Q: What does PET-OMAD-S+D3(BJ) (machine-learned potential) give for MgPbSSe in C2/m?
A: The formation energy is -0.98 eV atom⁻¹.

Task: estimate the LDA result for monoclinic GaAlTe2 in Cm, No. 8 (remark: doubtful: it includes the strain energy of another functional's geometry).
Answer: formation energy -0.32 eV atom⁻¹

Q: What does SevenNet-0 (machine-learned potential) give for triclinic In2Y2SeS5 in P1, No. 1?
A: The formation energy is -1.25 eV atom⁻¹.

Task: estimate the GGA-PBEsol result for TaNbCu3Al3 in P4mm.
Answer: formation energy -0.06 eV atom⁻¹

Task: estimate the revTPSS result for Lu2CN2O2 in P63/mmc (remark: doubtful: it includes the strain energy of another functional's geometry).
Answer: formation energy -2.24 eV atom⁻¹

Task: estimate the vdW-DF result for Zn2CuAs in Fm-3m (remark: doubtful: it includes the strain energy of another functional's geometry).
Answer: formation energy 0.22 eV atom⁻¹

Task: estimate the HSE result for tetragonal BaLiOH in P4/nmm, No. 129 (remark: doubtful: it includes the strain energy of another functional's geometry).
Answer: formation energy -1.58 eV atom⁻¹

Q: What does r²SCAN give for tetragonal Ta2ZrHfSi2 in I4mm, No. 107?
A: The formation energy is -0.73 eV atom⁻¹.